When Rb2AuVS4 (space group Fddd) is calculated with r2SCAN+rVV10, the theoretical min. direct gap (incl. SOC) is 1.26 eV.
We ran r2SCAN on the Mössbauer hyperfine parameters of 99Ru in CrRu$_{4}$Ga$_{3}$ (space group I4/mmm) and found that its Ru isomer shift relative to Ru metal is -0.46 mm/s, its quadrupole coupling eQV_zz at the Ru site is -0.07 mm/s, its V$_{zz}$ at the Ru nucleus is -0.88 ×10²¹ V/m² and its EFG asymmetry parameter η at the Ru site is 0.01.
We ran r2SCAN on Ce2WC2 (space group P42/mnm) and found that its ⟨V$_{Bader}$⟩(Ce) is 20.7 Å3, its ⟨V$_{Bader}$⟩(W) is 16.5 Å3 and its ⟨V$_{Bader}$⟩(C) is 13.0 Å3.
We ran r2SCAN on Ba$_{2}$SrCaCu (space group P4/mmm) and found that its average net Bader charge per Ba atom is 0.81 e, its average net Bader charge per Sr atom is -0.28 e, its average net Bader charge per Ca atom is 0.57 e and its average net Bader charge per Cu atom is -1.92 e.
When C$_{10}$H$_{5}$BrO$_{3}$ (space group P$\bar{1}$) is calculated with r2SCAN+rVV10 shifted to the HSE06 gap, the direct-transition absorption onset at α = 1 × 10⁴ cm⁻¹ is 3.57 eV, the theoretical excess of the optical onset over the energy gap is 0.06 eV, the direct-transition absorption onset at α = 10 × 10⁴ cm⁻¹ is 3.62 eV, the direct optical absorption coefficient α at λ = 589 nm is 0.00 per μm and the ideal solar cell efficiency η (thickness L = 0.5 μm, direct absorption) is 1.0 %.
We ran r2SCAN+rVV10 on C13H20O3 (space group P-1) and found that its hole effective mass at 13° from [10$\bar{1}$] is 3.2 m_0, its hole effective mass at 13° from the normal to the ac plane is 9.6 m_0 and its hole effective mass at 27° from the a* axis is 24 m_0.
We ran r2SCAN on Mg4Ni5Sb4 (space group R3m) and found that its real part of the dielectric function at 633 nm is 3.6 and its imaginary dielectric function ε$_{2}$(633 nm) is 6.7.
When CaPuBr$_{6}$ (space group R$\bar{3}$) is calculated with HSE06, the theoretical min. direct gap is 2.06 eV.
When NbSbO$_{4}$ (space group Cm) is calculated with r2SCAN, the V$_{zz}$ at the Nb nucleus is -6.56 ×10²¹ V/m², the EFG asymmetry parameter η at the Nb site is 0.47, the absolute value of the nuclear quadrupole coupling constant of niobium is 50.8 MHz, the highest zero-field quadrupole resonance frequency of the Nb nuclei is 8.30 MHz, the V$_{zz}$ at the Sb nucleus is -27.2 ×10²¹ V/m² and the EFG asymmetry parameter η at the Sb site is 0.29.
We ran r2SCAN on the Mössbauer hyperfine parameters of 121Sb in RhSbS (space group P2$_{1}$3) and found that its antimony isomer shift referenced to InSb is -0.39 mm/s, its quadrupole coupling eQV_zz at the Sb site is -17.26 mm/s, its V$_{zz}$ at the Sb nucleus is 39.4 ×10²¹ V/m² and its EFG asymmetry parameter η at the Sb site is 0.00.
We ran r2SCAN+rVV10 on K$_{4}$Pu$_{3}$ZrSe$_{8}$ (space group R$\bar{3}$m) and found that its (ρλ)_max (worst transport axis) is 378 ×10⁻¹⁶ Ω m² and its current spin polarisation P is 100 %.
When TlPbAs$_{3}$S$_{6}$ (space group Fdd2) is calculated with r2SCAN, the V$_{zz}$ at the Tl nucleus is -6.38 ×10²¹ V/m², the EFG asymmetry parameter η at the Tl site is 0.82, the V$_{zz}$ at the Pb nucleus is -7.77 ×10²¹ V/m² and the EFG asymmetry parameter η at the Pb site is 0.53.
We ran r2SCAN+U on FeU3(PO4)6 (space group R3, No. 146) and found that its P–O nearest-neighbor distance is 1.49 Å, its Fe–O nearest-neighbor distance is 1.99 Å and its U–O nearest-neighbor distance is 2.13 Å.
We ran r2SCAN on Ca$_{2}$MnRh$_{4}$Sb$_{3}$ (space group P$\bar{4}$m2) and found that its Rh–Sb nearest-neighbor distance is 2.55 Å, its Mn–Rh nearest-neighbor distance is 2.58 Å and its Ca–Rh nearest-neighbor distance is 3.31 Å.
When Sc$_{6}$CP$_{2}$Se$_{3}$ (space group C2/m) is calculated with r2SCAN, the bulk elastic modulus is 98 GPa.
When TiCrRh$_{6}$ (space group P4/mmm) is calculated with r2SCAN, the magnetic moment is 0.0 Bohr magnetons per atom.
We ran r2SCAN+U on TbCr3(BO3)4 (space group R32) and found that its effective density of states at the valence band edge at room temperature is 1.4e+20 cm⁻³, its energy offset ΔE to the next same-spin valence band is 0.05 eV and its depth of the opposite-spin valence-band top below the VBM is 0.98 eV.
We ran r2SCAN+rVV10 shifted to the HSE06 gap on C$_{13}$H$_{10}$BrF$_{3}$N$_{2}$O$_{2}$ (space group P$\bar{1}$) and found that its long-wavelength refractive index is 1.78, its high-frequency dielectric constant is 3.17, its index of refraction at 589 nm is 1.85, its long-wavelength birefringence is 0.507, its birefringence (λ = 589 nm) is 0.623 and its Abbe's number is 13.
We ran HSE06 on Tl$_{2}$Mn$_{2}$Cl$_{7}$ (space group C2/m) and found that its maximum absolute local magnetic moment on Mn (atomic-sphere integration) is 4.09 μB.
We ran r2SCAN on Sr$_{2}$CaZn (space group Imm2) and found that its mean atomic volume is 39 Å3/atom.
When La8Ag2Al (space group C2/m) is calculated with r2SCAN, the theoretical VBM–CBM gap is 0.0 eV.
When Sr4PbPt4O11 (space group P-1) is calculated with r2SCAN, the electron effective mass along [01$\bar{1}$] is 0.52 m_0, the effective mass of electrons at an angle of 4° to the normal of the (100) plane is 0.87 m_0 and the electron mass 4° off the [011] direction is 1.1 m_0.
We ran r2SCAN on SrZn$_{4}$Si$_{2}$ (space group Cmmm) and found that its (ρλ)_max (worst transport axis) is 19.3 ×10⁻¹⁶ Ω m².
We ran r2SCAN on Fe2CuGe2 (space group Pmma) and found that its free-carrier plasma energy without interband screening is 2.22 eV, its minimum Drude plasma frequency over polarization directions is 2.06 eV, its lowest volume plasmon energy E$_{p}$ is 18.36 eV, its absorptance averaged over the solar spectrum in the opaque limit is 47 %, its luminous transmittance of a 10 nm thick film is 17 % and its hyperbolic bandwidth is 0.00 eV.